Compound; Space group; Method; Bulk modulus B_0 [GPa]
Li4AsCl; No. 166; DFT-PBEsol; 21
SnZrO3; No. 221; DFT-PBE; 157
In3Ga2AlN6; No. 156; GFN1-xTB (tight binding); 86
ordered Hg0.5Mg0.5Te; No. 186; DFT-PBE; 34
RuSe2; No. 164; DFT (LDA); 80
Cs2Pb2Cl3Br3; No. 47; PET-MAD-S 1.6 (machine-learned potential); 22
CuPt-ordered InAs0.5Sb0.5; -; optB88-vdW; 41
Zn2Sn2P3As; No. 5; PET-MAD-S 1.6 (machine-learned potential); 64